Computed values

crystal; space group; case; theory; remark; result
Ni2Si; Fm-3m, No. 225; (111) facet, slab thickness = 15.2 Å; DFT-LDA; -; density of states within about 0.2 eV of the Fermi energy 0.609 states/eV per atom
Mg2ScZn; P4mm; -; DFT-LDA; -; density of states within about 0.4 eV of the Fermi energy 0.705 states/eV per atom
PdAu2Sn6; C2/m, No. 12; (100) facet, slab thickness = 10.1 Å; vdW-DF-cx; doubtful; density of states within about 0.2 eV of the Fermi energy 0.555 states/eV per atom
CsAlBiH; P3m1; -; GW (G0W0@HSE06); -; calculated E_gap 1.47 eV